{"formula": "fluorinated monoclinic HfO2(-111) surface at a F coverage of 18.3 nm⁻²", "case": "reaction Hf* + TMEDA(g) → Hf(TMEDA)* (TMEDA = tetramethylethylenediamine) at a top Hf atom (originally bonded to already come out onto the surface, 6.3 Å from its site, and has 6 F), in a rebuilt form of the surface, 1.31 nm² cell", "xc": "r2SCAN+rVV10", "remark": "not checked against measurements; the surface has many rebuilt forms, and lower ones may exist; the surface is metastable, as it has a lower form", "energy of reaction for ligand uptake [eV]": -2.93}
{"formula": "fluorinated α-Al2O3(0001) with 15.3 F/nm²", "case": "reaction Al(CH3)* + F* + Al(CH3)3(g) → Al(CH3)2* + AlF(CH3)2(g) at a top Al atom (originally bonded to 3 O and 3 F), 1.37 nm² cell", "xc": "rev-vdW-DF2//r2SCAN+rVV10", "remark": "not checked against measurements", "energy of reaction for ligand uptake [eV]": 1.04}
{"formula": "fluorinated hexagonal wurtzite (P6_3mc) ZnO(10-10) with 11.9 F/nm²", "case": "reaction Zn* + F* + HCl(g) → ZnCl* + HF(g) at a top Zn atom (originally bonded to 4 F and 1 O), 1.34 nm² cell", "xc": "rev-vdW-DF2//r2SCAN+rVV10", "remark": "not checked against measurements; the surface is metastable, as it has a lower form", "energy of reaction for ligand uptake [eV]": -0.55}
{"formula": "TiO2 (rutile, P4₂/mnm, clean (110) surface)", "case": "reaction Ti(tfac)* + Htfac(g) → Ti(tfac)2* + H* (on O) (tfac = trifluoroacetylacetonate) at a top Ti atom (originally bonded to 5 O), 1.15 nm² cell", "xc": "r2SCAN+rVV10", "remark": "not checked against measurements; a state may be metastable; sensitive to the slab's thickness", "energy of reaction for ligand uptake [eV]": -0.63}
{"formula": "HfF4(100) with one added HfF4 unit", "case": "reaction HfBr* + F* + SiBr4(g) → HfBr2* + SiFBr3(g) at the added Hf atom (originally bonded to 6 F), 1.52 nm² cell", "xc": "rev-vdW-DF2//r2SCAN+rVV10", "remark": "not checked against measurements", "energy of reaction for ligand uptake [eV]": -0.23}
{"formula": "SnF4(001) facet", "case": "reaction Sn(hfac)3* + F* + Hhfac(g) → Sn(hfac)4* + HF(g) at a top Sn atom (originally bonded to 6 F), 1.65 nm² cell", "xc": "RPBE//r2SCAN+rVV10", "remark": "not checked against measurements; a state may be metastable; crowded by its periodic images", "energy of reaction for ligand uptake [eV]": 1.87}
{"formula": "β-ZrF4 (100) surface", "case": "reaction Zr(NMe2)* + F* + HNMe2(g) → Zr(NMe2)2* + HF(g) at a top Zr atom (originally bonded to 6 F), 1.54 nm² cell", "xc": "rev-vdW-DF2//r2SCAN+rVV10", "remark": "not checked against measurements; a state may be metastable", "energy of reaction for ligand uptake [eV]": 1.10}
{"formula": "NiCl2(10-14) facet", "case": "reaction Ni* + en(g) → Ni(en)* (en = ethylenediamine) at a top Ni atom (originally bonded to 5 Cl), 1.44 nm² cell", "xc": "rev-vdW-DF2//r2SCAN+rVV10", "remark": "not checked against measurements", "energy of reaction for ligand uptake [eV]": -1.99}
{"formula": "Ga2O3(010) (β phase, bare surface)", "case": "reaction Ga(HCOO)2* + HCOOH(g) → Ga(HCOO)3* + H* (on O) at a top Ga atom (originally bonded to 3 O), 1.37 nm² cell", "xc": "RPBE//r2SCAN+rVV10", "remark": "not checked against measurements; a state may be metastable; the surface is metastable, as it has a lower form", "energy of reaction for ligand uptake [eV]": -1.39}
{"formula": "fluorinated monoclinic ZrO2(-111), with 18.0 F per nm²", "case": "reaction Zr(OCH3)2* + F* + Si(CH3)3(OCH3)(g) → Zr(OCH3)3* + SiF(CH3)3(g) at a top Zr atom (originally bonded to already come out onto the surface, 6.4 Å from its site, and has 6 F), in a rebuilt form of the surface, 1.33 nm² cell", "xc": "ωB97M-V//r2SCAN+rVV10", "remark": "not checked against measurements; includes a rearrangement of the surface; the surface has many rebuilt forms, and lower ones may exist; the surface is metastable, as it has a lower form", "energy of reaction for ligand uptake [eV]": -0.30}
{"formula": "β-Si3N4(0001) with 6.0 F and 6.0 NH per nm²", "case": "reaction Si* + F* + Sn(acac)2(g) → Si(acac)* + SnF(acac)(g) at a top Si atom (originally bonded to 3 N and 1 F), 1.50 nm² cell", "xc": "r2SCAN+rVV10", "remark": "not checked against measurements", "energy of reaction for ligand uptake [eV]": 0.38}
{"formula": "amorphous AlF3", "case": "reaction Al* + F* + SiCl4(g) → AlCl* + SiFCl3(g) at a top Al atom (originally bonded to 5 F), 1.39 nm² cell", "xc": "RPBE//r2SCAN+rVV10", "remark": "not checked against measurements; one site of one small amorphous model", "energy of reaction for ligand uptake [eV]": -0.14}
{"formula": "δ-ZnCl2 (100) slab", "case": "reaction Zn* + Cl* + HCOOH(g) → Zn(HCOO)* + HCl(g) at a top Zn atom (originally bonded to 4 Cl), 1.82 nm² cell", "xc": "rev-vdW-DF2//r2SCAN+rVV10", "remark": "not checked against measurements", "energy of reaction for ligand uptake [eV]": 0.22}
{"formula": "LiF(100) facet", "case": "reaction Li* + F* + C2H6(g) → Li(C2H5)* + HF(g) at a top Li atom (originally bonded to 5 F), 1.18 nm² cell", "xc": "r2SCAN+rVV10", "remark": "not checked against measurements", "energy of reaction for ligand uptake [eV]": 3.85}
{"formula": "clean bixbyite In2O3(111)", "case": "reaction In(SCH3)2* + CH3SH(g) → In(SCH3)3* + H* (on O) at a top In atom (originally bonded to 5 O), 1.78 nm² cell", "xc": "RPBE//r2SCAN+rVV10", "remark": "not checked against measurements; a state may be metastable", "energy of reaction for ligand uptake [eV]": -1.04}
{"formula": "CdF2(111) facet", "case": "reaction Cd(hfac)* + F* + Hhfac(g) → Cd(hfac)2* + HF(g) at a top Cd atom (originally bonded to 7 F), 1.50 nm² cell", "xc": "r2SCAN+rVV10", "remark": "not checked against measurements", "energy of reaction for ligand uptake [eV]": -0.39}
{"formula": "fluorinated rutile SnO2 (110) facet with 9.3 × 10¹⁴ F atoms/cm²", "case": "reaction Sn* + F* + Hacac(g) → Sn(acac)* + HF(g) at a top Sn atom (originally bonded to 5 O and 1 F), 1.29 nm² cell", "xc": "RPBE//r2SCAN+rVV10", "remark": "not checked against measurements; sensitive to the slab's thickness", "energy of reaction for ligand uptake [eV]": 1.17}
{"formula": "MgF2(110)", "case": "reaction Mg* + F* + Hhfac(g) → Mg(hfac)* + HF(g) at a top Mg atom (originally bonded to 5 F), 1.58 nm² cell", "xc": "RPBE//r2SCAN+rVV10", "remark": "not checked against measurements", "energy of reaction for ligand uptake [eV]": 0.62}
{"formula": "AgCl(100) facet", "case": "reaction Ag* + NH3(g) → Ag(NH3)* at a top Ag atom (originally bonded to 4 Cl), 1.81 nm² cell", "xc": "RPBE//r2SCAN+rVV10", "remark": "not checked against measurements; the whole slab distorted, so it may not be the real surface", "energy of reaction for ligand uptake [eV]": -0.11}
{"formula": "amorphous AlOF", "case": "reaction AlI* + F* + SiI4(g) → AlI2* + SiFI3(g) at a top Al atom (originally bonded to 4 F and 2 O), in a rebuilt form of the surface, 1.39 nm² cell", "xc": "r2SCAN+rVV10", "remark": "not checked against measurements; a state may be metastable; one site of one small amorphous model", "energy of reaction for ligand uptake [eV]": 0.22}
{"formula": "LaF3(0001) facet", "case": "reaction La(CH3)* + F* + CH4(g) → La(CH3)2* + HF(g) at a top La atom (originally bonded to 9 F), 1.33 nm² cell", "xc": "HSE06-D3(BJ)//r2SCAN+rVV10", "remark": "not checked against measurements", "energy of reaction for ligand uptake [eV]": 2.90}
{"formula": "5-coordinated surface site of ScF3 (100)", "case": "reaction Sc* + F* + HBr(g) → ScBr* + HF(g) at a top Sc atom (originally bonded to 5 F), 1.62 nm² cell", "xc": "r2SCAN+rVV10", "remark": "not checked against measurements", "energy of reaction for ligand uptake [eV]": -0.04}
{"formula": "fluorinated monoclinic ZrO2(-111) surface at a F coverage of 18.0 nm⁻²", "case": "reaction Zr* + F* + Zn(C2H5)2(g) → Zr(C2H5)* + ZnF(C2H5)(g) at a top Zr atom (originally bonded to already come out onto the surface, 6.4 Å from its site, and has 6 F), in a rebuilt form of the surface, 1.33 nm² cell", "xc": "r2SCAN+rVV10", "remark": "not checked against measurements; includes a rearrangement of the surface; the surface has many rebuilt forms, and lower ones may exist; the surface is metastable, as it has a lower form", "energy of reaction for ligand uptake [eV]": 0.94}
{"formula": "AlN(0001), with three F for every four top Al atoms", "case": "reaction Al* + F* + Hacac(g) → Al(acac)* + HF(g) at a top Al atom (originally bonded to 3 N and 3 F), 1.33 nm² cell", "xc": "rev-vdW-DF2//r2SCAN+rVV10", "remark": "not checked against measurements; the polar slab has an unscreened field", "energy of reaction for ligand uptake [eV]": -1.87}
{"formula": "InF3(01-12) facet", "case": "reaction In* + pyridine(g) → In(py)* (py = pyridine) at a top In atom (originally bonded to 6 F), 1.17 nm² cell", "xc": "rev-vdW-DF2//r2SCAN+rVV10", "remark": "not checked against measurements", "energy of reaction for ligand uptake [eV]": -1.12}
{"formula": "MgCl2(10-14) facet", "case": "reaction Mg(PEt3)* + PEt3(g) → Mg(PEt3)2* at a top Mg atom (originally bonded to 5 Cl), 1.56 nm² cell", "xc": "r2SCAN+rVV10", "remark": "not checked against measurements; a state may be metastable", "energy of reaction for ligand uptake [eV]": -0.06}
{"formula": "5-coordinated surface site of GaF3 (01-12)", "case": "reaction Ga* + F* + Sn(acac)2(g) → Ga(acac)* + SnF(acac)(g) at a top Ga atom (originally bonded to 5 F), 2.01 nm² cell", "xc": "rev-vdW-DF2//r2SCAN+rVV10", "remark": "not checked against measurements", "energy of reaction for ligand uptake [eV]": -1.27}
{"formula": "GaN(0001), with three F for every four top Ga atoms", "case": "reaction GaCl2* + F* + SiCl4(g) → GaCl3* + SiFCl3(g) at a top Ga atom (originally bonded to 3 N and 3 F), 1.40 nm² cell", "xc": "RPBE//r2SCAN+rVV10", "remark": "not checked against measurements; a state may be metastable; the polar slab has an unscreened field", "energy of reaction for ligand uptake [eV]": -0.64}